* (2×2)-O_hcp/Ru(0001) at θ_O = 0.25, C atom (in CH3Ga; bonded to 3 H and Ga) of reacted GaMe3 (split into CH3Ga (on Ru) and 2 × CH3 (on Ru)), coverage 0.99 per nm²: r2SCAN ΔSCF on r2SCAN+rVV10 geometries (remark: not checked against measurements; other products may be lower) shift in carbon 1s binding energy from that of carbon bonded to 3 H and Ga in trimethylgallium vapour, on adding the work function of the surface without the adsorbate -0.71 eV, initial-state part of the C 1s shift (relative to C bonded to 3 H and Ga in gaseous GaMe3, after adding the adsorbate-free surface's work function) 1.42 eV, final-state (screening) part of the C 1s shift (relative to C bonded to 3 H and Ga in gaseous GaMe3, after adding the adsorbate-free surface's work function) -2.13 eV